[DFT-r2SCAN] Nb2TaO3 (P4/mmm): bulk modulus = 268 GPa
[DFT-r2SCAN] CuTi4O2 (Cmcm): mass density = 5.69 g/cm³, decomposition energy (negative if stable) = 50 meV/atom, cohesive energy per atom = 5.71 eV/atom, N(E_F) = 0.55 per eV per atom
[r2SCANh] Ca10As2S7 (P21/c): calculated min. direct gap = 1.94 eV, calculated band gap in the presence of spin-orbit coupling = 1.93 eV, mass density = 2.75 g/cm³, decomposition energy (negative if stable) = 24 meV/atom
[revTPSS] In3Pd (Cmcm): heat of formation = -0.31 eV/atom
[DFT-r2SCAN] TiBaN2 (P4/nmm): heat of formation = -1.52 eV/atom
[DFT-r2SCAN] ThSc9N10 (P4/m): magnetic moment = 0.00 μB per atom
[DFT-r2SCAN] (112)-oriented Ga2Ho surface (Imma): r2SCAN molecular adsorption energy of H2 = -0.26 eV
[DFT-r2SCAN] Na3TaO4 (I-43m): mass density = 5.41 g/cm³, decomposition energy (negative if stable) = 6 meV/atom, cohesive energy per atom = 5.33 eV/atom